HSE run on Ta3Pd (Cmmm), (100) surface, 8.6 Å film finished: calculated VBM–CBM gap = 0.00 eV
GGA-PBEsol run on NbCoP (Pnma) finished: formation energy from the elements = -1.02 eV atom⁻¹